DFT results

r2SCAN predicts that the O_{N}-N_{B} associate in h-BN (at the experimental lattice constant, q = 0, point group Cs) has a ⟨d(O–B)⟩ over 2 B neighbors of the defect O of 1.380 angstrom, a ⟨d(N–N)⟩ over 2 N neighbors of the defect N of 1.408 angstrom and a net integrated spin magnetization of 1 Bohr magnetons.